With GGA-PBEsol, we obtain for thiospinel CuV2S4 (under an applied pressure of 1.5 GPa) a volume of 16 Å³ per atom.